Computed values

compound & space group & theory & theoretical smallest direct gap [eV] \\
\hline
YGa2AlO6 & Cm & PBEsol & 2.975 \\